* trigonal ordered ZnS0.25Se0.75(11-20) slab (P3m1), 3.9-Å-thick slab: PBEsol surface energy σ 0.3 J/m^2
* trigonal HgAs2(10-11) slab (P-3m1), 13.9-Å-thick slab: HSE06 (remark: doubtful: it includes the strain energy of another functional's geometry) surface energy σ 0.3 J/m^2
* hexagonal VNi3(10-10) slab (P6_3/mmc), 8.5-Å-thick slab: LDA (remark: doubtful: it includes the strain energy of another functional's geometry) surface energy σ 2.8 J/m^2
* AlBN2 (R3m), (11-20) surface, 8.5 Å film: LDA (remark: doubtful: it includes the strain energy of another functional's geometry) surface energy σ 1.5 J/m^2